DFT results

At the HSE06 ΔSCF on r2SCAN geometries level, a hydroxyl's O at interstitial H (charge -1; with two electrons trapped on metals) in amorphous InGaZnO4 of low density (4.75 g/cm³) (remark: a learned potential made the glass; without the cell's charged background, about 0.2 eV higher per unit of positive charge; some sites may ionize in a larger cell; some sites include a lasting rearrangement of the glass; most sites are probably less stable than at charge +1) shows an O 1s ⟨ΔE_b⟩ over 32 sites (zero at the mean O binding energy of the film without defects) of 1.07 eV, an O 1s core-level binding energy shift relative to the O average in the defect-free film (minimum over 32 sites) of -0.16 eV, an E_b(O 1s, highest of 32 sites) − E_b(O 1s, defect-free film mean) of 2.10 eV, a mean O 1s binding-energy shift of the 4 sites coordinated by 2 In and 1 Zn, referenced to the mean for O in the defect-free film of 1.27 eV, a mean O 1s binding-energy shift of the 6 sites coordinated by 1 In and 1 Ga, referenced to the mean for O in the defect-free film of 0.82 eV and an O 1s BE shift vs. the defect-free film's O mean (average of the 5 sites with 1 In, 1 Ga, and 1 Zn nearest neighbors) of 1.44 eV.

According to DD-r2SCAN, rhenium substituting for zirconium in monoclinic zirconia [P2₁/c, no. 14] (total spin moment of 2 μB in the -1 charge state and 1 μB in the -2 charge state, with a metastable structure in the -2 charge state) (remark: one charge is never the lowest (negative U); a lower electronic state was found; the carrier changes its orbital on the way; such barriers missed their lab check, and real ones can be far lower) has a classical electron capture barrier at charge -1 from the configuration coordinate diagram of 0.07 eV.

According to rev-vdW-DF2, an antiparallel MoS₂/WS₂ van der Waals bilayer with stacking sequence AbA/CbC (bottom layer first) (bottom-to-top site notation, anions capitalized, strained to a shared in-plane lattice, under an external field D/ε0 along the layer normal, positive from bottom to top, ions frozen) (remark: not checked against measurements) has an energy relative to AbA BaB stacking at 2 V/nm of 17.85 meV per unit cell.

At the transition-state theory on rev-vdW-DF2//r2SCAN+rVV10 level, the reaction Hf(NMe2)4 → C8H23HfN4* + H* (by C-H scission; Hf(NMe2)4 = tetrakis(dimethylamido)hafnium) at a full inhibitor layer of butylamine (bound by BuNH2 → C4H10N* + ½ H2; 6.1 per nm²) on clean W(110) (cell footprint 1.48 nm², gas pressure set to 10 Pa) (remark: not checked against measurements; from a constrained structure, not a true saddle; the inhibitors move aside, over an unknown barrier; with estimated vibrations) shows a k_B T² d ln k/dT for the reaction from the adsorbed state at 250 °C of 7.08 eV, a lg(k/s⁻¹) for the reaction starting from the adsorbed state, 250 °C of -59.7 and a log10 γ (γ = reaction probability per collision) at 250 °C of -74.9.

According to r2SCAN with HSE06 band edges, carbon substituting for niobium in ζ-niobium pentoxide (chemical potentials referenced to the elemental phases) (remark: not checked against measurements) has an energy of defect formation with the Fermi level at the gap centre of 7.84 eV and a defect charge state q (E_F at midgap) of -1 e.

At the rev-vdW-DF2//r2SCAN+rVV10 level, HfI4 adsorbed on a full inhibitor layer of trimethoxy(propyl)silane (bound by Si(nPr)(OMe)3 → SiC6H15O3* + ½ H2; 1.9 per nm²), less one molecule per cell, on bare Ru(0001) (1.57 nm² cell) (remark: not checked against measurements) shows a molecular E_ads, negative for exothermic adsorption of -4.55 eV.

According to DD-PBE0 on HSE06 geometries, indium substituting for aluminum in corundum (alumina) (charge +1, spin 1/2, about C1 symmetry, nucleus: In with 6 O at 1.99 to 2.37 Å, part of the defect, 2.37 Å from the atom with the most spin) (remark: the isotropic part lacks core polarization) has a ¹¹⁵In isotropic hyperfine constant of -161 MHz and an axial component of the ¹¹⁵In hyperfine tensor, (A∥ − a_iso)/2 of 4.71 MHz.

At the r2SCAN+rVV10//rev-vdW-DF2 level, AlCl adsorbed on Ni(111) (in-plane cell area 0.85 nm²) (remark: not checked against measurements) shows an average adsorption energy per adsorbate at a coverage of 1.2 nm⁻² (negative if bound) of -3.30 eV, an average adsorption energy per adsorbate at a coverage of 3.5 nm⁻² (negative if bound) of -3.43 eV, an average adsorption energy per adsorbate at a coverage of 4.7 nm⁻² (negative if bound) of -3.45 eV, an average adsorption energy per adsorbate at a coverage of 5.9 nm⁻² (negative if bound) of -3.47 eV, an average adsorption energy per adsorbate at a coverage of 7.1 nm⁻² (negative if bound) of -3.51 eV and an average adsorption energy per adsorbate at a coverage of 8.3 nm⁻² (negative if bound) of -3.49 eV.

According to rev-vdW-DF2, the band of the wag of OH2 bonded to Ga (mixed with the bend of OH bonded to Ga; the higher in wavenumber of 2 such; 2 modes per cell) on GaN(0001) covered by 3/4 ML OH + 1/4 ML H₂O at Ga atop sites (in-plane cell area of 1.0 nm²) (remark: the slab has an unscreened polarization field) has an ω_harm (intensity-weighted mean) of 1082 cm-1.

At the ωB97M-V//ωB97X-D3(BJ) level, the gas-phase DI channel e⁻ + SiF₂I → 2e⁻ + SiF₂⁺ + I (remark: not checked against measurements) shows a thermochemical onset at 0 K of 11.71 eV.

At the harmonic transition-state theory on r2SCAN+rVV10//rev-vdW-DF2 level, the reaction AlH3* → AlH2* + H* on Al/Ir-terminated IrAl(110) (remark: the same calculation in rev-vdW-DF2 missed its lab check on barriers; a bond is so stretched that an adsorbate may be little more than its pieces) shows a log10(k_f/s⁻¹) at 200 °C of 12.1, a log10(k_f/s⁻¹) at 300 °C of 12.3, a log10(k_f/s⁻¹) at 400 °C of 12.5 and a log10 of the reverse rate constant in s⁻¹ at 300 °C, per site at unit coverages of 10.1.

At the HSE06 level, a copper interstitial in diamond cubic silicon [Fd-3m, no. 227] shows a closest copper–silicon distance, charge state +1 of 2.42 Å.

According to RPBE//rev-vdW-DF2, Hf(HN(CH3)2)(NH2)Cp adsorbed on Hf/N-terminated HfN(100) (remark: the same calculation in rev-vdW-DF2 missed its lab check; the program warned about an electronic state) has a reaction energy to form it from solid hafnium and gaseous CH₄, NH₃ and H₂ of 7.43 eV.

At the r2SCAN on r2SCAN+rVV10 geometries level, Nb-doped 2H-WSe₂ (P63/mmc) with 3.12% of W sites substituted (5.0×10²⁰ cm⁻³) (non-SOC calculation, bulk layered phase, ordered array of charge-neutral dopants, undoped lattice constants from r2SCAN+rVV10) (remark: the same calculation in HSE06 missed its lab check) shows a computed ΔE_g (undoped host, same hole density, jellium background) of 0.007 eV.

At the ωB97M-V/SMD//B3LYP-D4 level, the aqueous oxidation of the Si-Ge bond of SiH3-GeH3 (a cluster model of SiGe) by HO2⁻ (3 further explicit waters, etchant at 1 mol/L, multistep oxidation) (remark: this method missed its lab check; the change with temperature is unreliable; ωB97M-V's barriers for Ge and SiGe are far above those from measured etch rates) shows an activation free energy at 80 °C (largest rise from the reactants or any earlier minimum) of 57.2 kJ/mol and a per-bond log10 TST rate (rate in s⁻¹) for 1 M etchant at T = 80 °C of 4.4.

At the ωB97M-V//ωB97X-D3(BJ) level, the unimolecular decomposition of the isolated BH₂(SiH₃) cation to BH₂ + SiH₃⁺ (remark: not checked against measurements) shows a dissociation energy D_0 of 2.12 eV.